Simulation summary

melt-quenched amorphous InGaZnO4 (quench rate 3 K/ps), interstitial H (charge 0; as H on metal; nearest metals Zn at 1.8 Å, Zn at 2.1 Å, In at 2.6 Å, Zn at 2.8 Å and In at 3.1 Å)
functional: HSE06 on r2SCAN geometries
remark: not checked against measurements; a learned potential made the glass; the structure isn't a minimum in HSE06; this form is never the stable one in HSE06
standard deviation of the full EPR spectrum due to In, Ga and H hyperfine splittings: 21.6 mT
residual In, Ga and H hyperfine-induced ESR width without the dominant nucleus (SD of the full spectrum about its centre): 8.5 mT
spin-density participation ratio normalised to a cell of about 170 atoms: 0.029